Simulation summary

transition-state theory on optB88-vdW//r²SCAN+rVV10 (no better than guessing on published processes) gives the initial uptake of dicarbonyl(cyclopentadienyl)(ethyl)ruthenium after the inhibitor acetylacetone (enol) (100 Pa; a layer with a one-molecule gap in each cell wherever it stays) on clean Ru(0001) vs. methylated amorphous SiO₂ as a proxy for SiOCH, with Si-CH₃ and OH densities of 2.8 and 1.4 nm⁻² (under 10 Pa of precursor) (remark: r2SCAN+rVV10 missed its lab check on sticking probabilities; first steps on ideal surfaces, not a film's selectivity; one patch of a glass that a learned potential made; the slab may have a lower form; this approach missed its lab check on selectivity; uptake on Ru(0001) may be too high) a log10 of the uptake rate ratio of Ru(0001) to SiOCH at 150 °C of 9.5, a log10 of the uptake rate ratio of Ru(0001) to SiOCH at 250 °C of 6.4 and a log10 of the uptake rate ratio of Ru(0001) to SiOCH at 350 °C of 4.5.